Calculated properties

Within DFT (PBE), PdNiSeTe (space group P3m1) is found to have a lattice parameter a of 3.972 Å, a cell length c of 5.537 Å, a ρ_calc of 8.159 g/cm³, a nearest-neighbor distance averaged over all atoms of 2.615 Å and a minimum distance between any two atoms of 2.565 Å.

A substitutional aluminum impurity at the zinc site in zinc selenide (1 in 16) was studied in DFT (PBEsol), where its lattice parameter a equals 5.675 Å, its average distance from the dopant site to its 4 nearest neighbors equals 2.435 Å and its atomic volume change ΔΩ/Ω0 equals 1.923 %.